Computed values

LAK on r²SCAN geometries run on amorphous InGaZnO4 of low density (4.75 g/cm³), Ga atom (bonded to 4 O; 2.65 Å from the defect) at interstitial H (charge +1; as a hydroxyl; nearest metals Zn at 2.4 Å, Zn at 2.4 Å, Ga at 2.7 Å, In at 2.9 Å and Zn at 3.4 Å) (remark: such values missed their lab check; a learned potential made the glass) finished: quadrupole coupling C_Q of ⁷¹Ga = 20.9 MHz